First-principles data

Q: What does DFT (PBEsol) give for Al₄CuPt₂ (#12)?
A: The volume is 14.4 Å³ per atom.

Q: What does hybrid DFT (HSE06) give for AgCu₄Pd (#216)?
A: The computed band gap is 0.00 eV.

Q: What does PET-OMAD-S (machine-learned potential) give for orthorhombic CKNS (+3% uniaxial strain along [100], other dimensions held)?
A: The energy relative to the unstrained cell is 1.565 meV/atom and the uniaxial stress, positive in tension is 0.779 GPa.

Q: What does DFT (r2SCAN) give for titanite-type CaGe₂O₅ (#15) (+2.4% biaxial strain in the (100) plane)?
A: The mean electron effective mass is 0.33 electron masses.

Task: estimate the rev-vdW-DF2 result for PtS₆Se₂Zr₃ (#156) (-3% biaxial strain in the (0001) plane).
Answer: energy relative to the unstrained cell 21.42 meV/atom and mean in-plane stress, positive in tension -5.122 GPa

Task: estimate the r2SCAN+D3(BJ) result for C₁₆H₆N₄O₄ (#4) (at 1.5 GPa).
Answer: computed smallest direct gap 1.505 eV

Q: What does MS2 give for Cl₆MgTi (#147)?
A: The computed band gap is 2.26 eV.

Task: estimate the DFT (PBEsol) result for Pt₈Rh (#139) (+1.5% uniaxial strain along [001], other dimensions held).
Answer: density of states within about 0.2 eV of the Fermi level 1.883 states/eV per atom, energy relative to the unstrained cell 3.945 meV/atom and uniaxial stress, positive in tension 5.324 GPa